## AlPSe₂Te₂, two-dimensional (2D) nanosheet
optB88-vdW results
theoretical band gap E_g: 0.00 eV

## TiZrPbCaO₆ (space group No. 6)
LDA results
theoretical band gap E_g: 2.72 eV

## AlBN₂ (space group No. 160)
HSEsol results
theoretical band gap E_g: 4.29 eV

## MoWS₃Se (space group No. 156), -0.8% isotropic strain within the (0001) plane
GW (G0W0@LDA) results
remark: doubtful
theoretical band gap E_g: 1.23 eV

## Rb₃Cl₂Br (space group No. 164), keeping the Cs₃Cl₂Br lattice
PBE0@PBE results
theoretical band gap E_g: 5.94 eV

## wolframite-type TaScO₄ (space group No. 13), ε = -1.5% along [100], all other strain components zero
PBEsol results
theoretical band gap E_g: 4.07 eV

## GaAlSr (space group No. 187)
PBEsol results
theoretical band gap E_g: 0.00 eV

## SrI₂ (space group No. 62), -0.75% strain applied along the [100] axis
HSE06@PBE results
theoretical band gap E_g: 4.73 eV

## TiY₃O₆ (space group No. 189), +2.25% isotropic strain within the (0001) plane
PBEsol results
theoretical band gap E_g: 0.00 eV

## SnWS₄ (space group No. 187)
PBE+D3(BJ) results
remark: doubtful: the gap is so narrow that the bands may be crossed or inverted
theoretical band gap E_g: 0.02 eV

## rock salt CsBr (space group No. 225), -4.5% equibiaxial strain in (001), other strain components zero
GW (G0W0@LDA) results
theoretical band gap E_g: 6.66 eV
expt.: unstrained CsBr (Pm-3m): band gap = 7.3 eV

## cubic ZrO₂ (space group No. 225)
GW (G0W0@LDA) results
theoretical band gap E_g: 4.91 eV
expt.: band gap = 5.8 eV (cubic fluorite, indirect)

## Th3Si2 (space group P4/mbm), +2% biaxial strain in the (100) plane
r2SCAN results
theoretical band gap E_g: 0.00 eV

## Hf₃SnO₈ (space group No. 156), -3% isotropic strain within the (10-10) plane
LDA results
theoretical band gap E_g: 3.75 eV

## cubic SnSrO₃, -2% strain applied along the [001] axis
HSE06@PBE results
theoretical band gap E_g: 2.85 eV
expt.: unstrained SnSrO3 (orthorhombic perovskite, Pnma): band gap = 4.27 eV (indirect)

## Mo₂WNbS₈ (space group No. 156), +2% isotropic strain within the (0001) plane
GFN1-xTB (tight binding) results
theoretical band gap E_g: 0.00 eV